Computed values

formula, functional, remark, Mo-C separation at the saddle point for the dissociating bond [Å], modulus of the imaginary harmonic frequency of the transition structure on a rigid slab [1/cm], total net Bader charge of the adsorbed species in the TS geometry [e], ZPE difference between transition state and initial state [eV]
"detachment of CH2CHCH2 from surface-bound Mo(CH2CHCH2), with both CH2CHCH2 and Mo staying adsorbed, on Mo(321)", rev-vdW-DF2, "the barrier may be too low, as DFT didn't follow the whole path", 2.86, 40, -0.82, -0.02
reaction MoH(Cp)* → MoH* + (Cp)* on Si-terminated Mo3Si(110), rev-vdW-DF2, -, 2.68, 88, -0.58, -0.13